Calculated properties

TaWTi<sub>3</sub>C<sub>5</sub> (space group No. 160) / mBEEF / electronic density of states near the Fermi level (within about 0.2 eV): 0.292 states/eV per atom
Pd8Ge (space group I4/mmm) / optB88-vdW / electronic density of states near the Fermi level (within about 0.2 eV): 1.199 states/eV per atom
D022 TaPd<sub>3</sub> / rSCAN / electronic density of states near the Fermi level (within about 0.2 eV): 0.349 states/eV per atom / average v<sub>F</sub>: 5.479 10⁵ m/s
Nb6FeBi2 (space group P-62m) / r2SCAN+rVV10+SOC / electronic density of states near the Fermi level (within about 0.2 eV): 0.729 states/eV per atom
KTlRuF<sub>6</sub> (space group No. 216) / DFT-PBEsol (remark: doubtful: the average over energy may be far from the value at the Fermi level itself, and can even change the other way) / electronic density of states near the Fermi level (within about 0.2 eV): 0.866 states/eV per atom
Cr<sub>3</sub>Rh<sub>4</sub> (space group No. 139), +3% biaxial strain in the (001) plane, other dimensions held / v2-sregTM / electronic density of states near the Fermi level (within about 0.2 eV): 1.120 states/eV per atom
Nb<sub>2</sub>V<sub>3</sub>Mo (space group No. 166) / r2SCAN+rVV10 / electronic density of states near the Fermi level (within about 0.2 eV): 0.696 states/eV per atom
VTiNbS6 (space group Cm), -2.25% uniaxial strain along [010], other dimensions held / DFT (LDA) / electronic density of states near the Fermi level (within about 0.2 eV): 0.884 states/eV per atom / highest spin moment of any atom: 0.001 μ_B
Sc<sub>2</sub>Mn<sub>2</sub>Ga<sub>2</sub>C (space group No. 12) / DFT-r2SCAN / electronic density of states near the Fermi level (within about 0.2 eV): 0.470 states/eV per atom
Ge<sub>4</sub>Si<sub>3</sub>C (space group No. 160), +3% biaxial strain in the (11-20) plane / DFT-r2SCAN / electronic density of states near the Fermi level (within about 0.2 eV): 0.056 states/eV per atom / E(ε) − E(0): 20.94 meV atom⁻¹ / mean biaxial stress (tension positive): 5.695 GPa
Au<sub>3</sub>Ge (space group No. 221) / DFT-HSE06 / electronic density of states near the Fermi level (within about 0.2 eV): 0.254 states/eV per atom / average v<sub>F</sub>: 11.11 10⁵ m/s
CuCl<sub>2</sub> (copper(II) chloride), 2D sheet, -2.4% uniaxial strain in its plane, at right angles to a shortest lattice vector / DFT (LDA) / electronic density of states near the Fermi level (within about 0.2 eV): 1.060 states/eV per atom / highest spin moment of any atom: 0.000 μ_B
CaZr<sub>2</sub>Pt<sub>3</sub> (space group No. 123) / vdW-DF2 / electronic density of states near the Fermi level (within about 0.2 eV): 0.800 states/eV per atom
Zr3TiN (space group Pm-3m) / DFT-r2SCAN / electronic density of states near the Fermi level (within about 0.2 eV): 0.980 states/eV per atom
AgSnGe<sub>2</sub>Te<sub>4</sub> (space group No. 10), -0.75% uniaxial strain along [010] / DFT-r2SCAN / electronic density of states near the Fermi level (within about 0.2 eV): 0.415 states/eV per atom
Mo<sub>2</sub>N (dimolybdenum nitride) (space group No. 141) / vdW-DF / electronic density of states near the Fermi level (within about 0.2 eV): 0.713 states/eV per atom